* HfVS4, isolated sheet: DFT-PBE work function 5.8 eV